{"formula": "cuprite (Cu2O)", "case": "Gd-for-Cu substitution", "xc": "r2SCAN", "nearest-neighbour distance d_NN of Gd (neighbour: O), charge +2 [Å]": 2.17, "displacement of Gd from the lattice site in charge state +2 [Å]": 1.06}
{"formula": "orthorhombic ZrPbO3", "case": "Gd-for-Zr substitution", "xc": "DD-RSH-CAM", "remark": "this charge state isn't settled", "nearest-neighbour distance d_NN of Gd (neighbour: O), charge +1 [Å]": 2.22, "displacement of Gd from the lattice site in charge state +1 [Å]": 0.08, "nearest-neighbour distance d_NN of Gd (neighbour: O), charge -1 [Å]": 2.18, "displacement of Gd from the lattice site in charge state -1 [Å]": 0.06}
{"formula": "rhombohedral YOF", "sg": "R-3m", "case": "Gd on Y's site", "xc": "DD-RSH-CAM", "remark": "this charge state isn't settled", "nearest-neighbour distance d_NN of Gd (neighbour: O), charge -1 [Å]": 2.31, "displacement of Gd from the lattice site in charge state -1 [Å]": 0.06, "nearest-neighbour distance d_NN of Gd (neighbour: O), charge -2 [Å]": 2.30, "displacement of Gd from the lattice site in charge state -2 [Å]": 0.13}
{"formula": "hexagonal La2O3", "case": "Gd-for-La substitution", "xc": "HSE06", "nearest-neighbour distance d_NN of Gd (neighbour: O), charge +2 [Å]": 2.23, "displacement of Gd from the lattice site in charge state +2 [Å]": 0.31, "nearest-neighbour distance d_NN of Gd (neighbour: O), charge 0 [Å]": 2.28, "displacement of Gd from the lattice site in charge state 0 [Å]": 0.06, "nearest-neighbour distance d_NN of Gd (neighbour: O), charge -1 [Å]": 2.25, "displacement of Gd from the lattice site in charge state -1 [Å]": 0.07}
{"formula": "ZrSiO4", "sg": "I4_1/amd", "case": "Gd-for-Zr substitution", "xc": "r2SCAN", "nearest-neighbour distance d_NN of Gd (neighbour: O), charge 0 [Å]": 2.18, "displacement of Gd from the lattice site in charge state 0 [Å]": 0.09}